DFT results

r²SCAN on HSE06 geometries run on alpha-Al2O3, Zn substituting for Al (Zn_Al), charge +1, spin 1, about C3 symmetry, nucleus: Al with 6 O at 1.84 to 1.98 Å, 1.9 Å from the atom with the most spin, mean of 3 alike (remark: the sign means little, as η is near 1) finished: quadrupole coupling constant C_Q(²⁷Al) = -1.95 MHz
r²SCAN on HSE06 geometries run on wurtzite AlN [P63mc], C on Al's site, charge +2, spin 1/2, about Cs symmetry, nucleus: Al with 4 N at 1.86 to 1.88 Å, 1.88 Å from the atom with the most spin, mean of 2 alike finished: quadrupole coupling constant C_Q(²⁷Al) = -3.50 MHz, spin-up minus spin-down electron count in the atom's Voronoi cell = -0.002 electrons